Calculated properties

When neutral Va_I in Ca₂PbI₆ (P-31m) (27-atom cell, μ_i = μ_i(pure element)) is calculated with MACE-MPA-0+D3(BJ) (machine-learned potential), the formation energy is 2.67 eV.
We ran HSE06+D3(BJ) on Ge substituting for Sb (3-fold site) in stibnite Sb2S3 (Pnma) (1 in 16) (remark: doubtful) and found that its calculated widest gap near the Fermi level is 0.914 eV. As measured, undoped Sb2S3 (stibnite, Pnma) has a band gap of 1.72 eV.
We ran HSE06 on neutral Al_Y (next to 6 O) in YAlCO (R-3m) (32-atom cell, μ_i = μ_i(pure element)) (remark: doubtful: it includes the strain energy of another functional's geometry) and found that its formation energy is 2.89 eV.
When neutral Va_La in La₃FeAl₃Si₂ (P31m) (27 atoms/cell) is calculated with optB86b-vdW, the density of states within about 0.4 eV of the Fermi level is 0.680 states/eV per atom, the spin polarisation near the Fermi level is -23.88 %, the net spin moment of the cell is 2.829 μB and the largest spin moment on one atom is 1.824 μB.
When neutral Va_S (site 6 of 9) in a sheet of W₂Mo₃S₉Se (30 atoms/cell) is calculated with PBEsol (remark: doubtful), the electron affinity is 4.61 eV.
We ran r2SCAN on Lu_Sn in Ti₂Sn (P6₃/mmc) (1-in-12 replacement) and found that its density of states within about 0.4 eV of the Fermi level is 0.846 states/eV per atom.
When Hf₃TiSe₄Te₄ (P3m1) is calculated with BEEF-vdW, the density of states within about 0.4 eV of the Fermi level is 0.352 states/eV per atom.
We ran r2SCAN on Cl_F in potassium trifluorocuprate(II) (Pm-3m) (x_Cl = 8.33%) and found that its density of states within about 0.4 eV of the Fermi level is 0.331 states/eV per atom.
When a (11-20)-oriented rubidium bisulfide surface (R3m) (slab thickness = 12.9 Å) is calculated with HSE06, the ionization energy is 5.29 eV.
We ran MGGAC on a (001)-oriented CsTl₂NbTe₄ surface (I-42m) (slab thickness = 18.0 Å) and found that its ionization energy is 5.75 eV.
When a (110)-oriented W₂PtPd₃ surface (Pmm2) (slab thickness = 9.0 Å) is calculated with r2SCAN+SOC, the work function is 5.14 eV.
We ran PBEsol on YCr₆Ge₆ (P6/mmm) and found that its volume is 13.9 Å³/atom.
When a (100)-oriented Ag₇Cu surface (Cmmm) (slab thickness = 7.8 Å) is calculated with optPBE-vdW (remark: doubtful: it includes the strain energy of another functional's geometry), the surface energy is 1.03 J/m2.
We ran PBEsol on a vanadium-on-tantalum substitution (next to 5 Ta and 3 W) in Ta₄W₃ (R-3m) (1-in-16 replacement) and found that its density of states within about 0.4 eV of the Fermi level is 0.837 states/eV per atom.
We ran rVV10 on TaTe₂Br₂ (C2/m) and found that its density of states within about 0.4 eV of the Fermi level is 0.344 states/eV per atom.
We ran PBEsol on a (100)-cut slab of TiPd (≈11 Å thick, Pd → Au substitution at the outermost Pd sites) and found that its work function is 4.68 eV.